First-principles data

Compound; Symmetry; Method; Remark; Energy of mixing from Ba2ZrSnO6 and Sr2ZrSnO6 in the P4/mmm structure [meV/atom]
BaSr3Zr2Sn2O12; I4mm, No. 107; WC; doubtful: it includes the strain energy of another functional's geometry; 0.403